DFT results

Task: estimate the r2SCAN result for CuAuO2 in R-3m.
Answer: absolute value of the nuclear quadrupole coupling constant of oxygen 3.93 MHz and frequency of the uppermost O NQR line 1.18 MHz

Task: estimate the r2SCAN result for Ca3In2Ge3O12 garnet.
Answer: absolute value of the nuclear quadrupole coupling constant of indium 36.5 MHz, frequency of the uppermost In NQR line 6.09 MHz, electric field gradient Vzz at Ge -4.48 ×10²¹ V/m², EFG asymmetry (Ge) 0.00, absolute value of the nuclear quadrupole coupling constant of germanium 21.2 MHz and frequency of the uppermost Ge NQR line 3.54 MHz

Q: What does r2SCAN give for tetragonal Cs2RbCa2F7 in I4/mmm?
A: The absolute value of the nuclear quadrupole coupling constant of rubidium is 1.16 MHz, the frequency of the uppermost Rb NQR line is 0.582 MHz, the electric field gradient Vzz at Ca is -0.34 ×10²¹ V/m², the EFG asymmetry (Ca) is 0.00, the absolute value of the nuclear quadrupole coupling constant of calcium is 0.338 MHz and the frequency of the uppermost Ca NQR line is 0.072 MHz.

Task: estimate the r2SCAN result for RbMo3Se3 in P63/m.
Answer: absolute value of the nuclear quadrupole coupling constant of molybdenum 3.45 MHz, frequency of the uppermost Mo NQR line 0.954 MHz, electric field gradient Vzz at Se -9.25 ×10²¹ V/m² and EFG asymmetry (Se) 0.61

Task: estimate the r2SCAN result for zeolite Li-A(BW) (LiAlSiO4·H2O).
Answer: absolute value of the nuclear quadrupole coupling constant of aluminum 2.54 MHz, frequency of the uppermost Al NQR line 0.742 MHz, electric field gradient Vzz at Si -0.68 ×10²¹ V/m² and EFG asymmetry (Si) 0.46

Task: estimate the r2SCAN result for Pd5Bi2Sb2 in C2/m.
Answer: absolute value of the nuclear quadrupole coupling constant of antimony 105 MHz and frequency of the uppermost Sb NQR line 28.8 MHz

Q: What does r2SCAN give for Sr2NiAl4Ge2 in I4/mmm?
A: The absolute value of the nuclear quadrupole coupling constant of nickel is 2.33 MHz, the frequency of the uppermost Ni NQR line is 1.17 MHz, the electric field gradient Vzz at Al is 3.13 ×10²¹ V/m², the EFG asymmetry (Al) is 0.60, the absolute value of the nuclear quadrupole coupling constant of aluminum is 11.1 MHz and the frequency of the uppermost Al NQR line is 3.14 MHz.

Task: estimate the r2SCAN result for hexagonal Mg6ZnIn in P-6m2.
Answer: absolute value of the nuclear quadrupole coupling constant of indium 17.7 MHz and frequency of the uppermost In NQR line 2.94 MHz

Task: estimate the r²SCAN+U+rVV10 result for monoclinic Mg2NiBr6 in C2/m.
Answer: absolute value of the nuclear quadrupole coupling constant of nickel 1.99 MHz and frequency of the uppermost Ni NQR line 1.00 MHz

Q: What does r2SCAN give for cubic Sc12Cu6In in Im-3?
A: The absolute value of the nuclear quadrupole coupling constant of copper is 40.2 MHz, the frequency of the uppermost Cu NQR line is 23.0 MHz and the electric field gradient Vzz at In is 0.00 ×10²¹ V/m².

Task: estimate the r2SCAN result for Ta2VRu3 in Pmma.
Answer: absolute value of the nuclear quadrupole coupling constant of vanadium 1.27 MHz and frequency of the uppermost V NQR line 0.261 MHz

Task: estimate the r2SCAN result for orthorhombic Sr3MgGe2 in Ibam.
Answer: absolute value of the nuclear quadrupole coupling constant of germanium 30.3 MHz and frequency of the uppermost Ge NQR line 4.75 MHz

Q: What does r²SCAN+rVV10 give for monoclinic C5H4Br2CuN in P21/c?
A: The absolute value of the nuclear quadrupole coupling constant of copper is 29.5 MHz and the frequency of the uppermost Cu NQR line is 15.2 MHz.

Q: What does r2SCAN give for tetragonal Ti2MnAu in P4/mmm?
A: The absolute value of the nuclear quadrupole coupling constant of manganese is 4.38 MHz and the frequency of the uppermost Mn NQR line is 1.32 MHz.

Task: estimate the r2SCAN result for hexagonal Mg14ZnBi in P-6m2.
Answer: absolute value of the nuclear quadrupole coupling constant of bismuth 191 MHz and frequency of the uppermost Bi NQR line 31.8 MHz

Task: estimate the r2SCAN result for orthorhombic CuNiAsS2 in Cmc21.
Answer: absolute value of the nuclear quadrupole coupling constant of nickel 3.84 MHz, frequency of the uppermost Ni NQR line 2.06 MHz, electric field gradient Vzz at As 16.1 ×10²¹ V/m², EFG asymmetry (As) 0.01, absolute value of the nuclear quadrupole coupling constant of arsenic 121 MHz and frequency of the uppermost As NQR line 60.7 MHz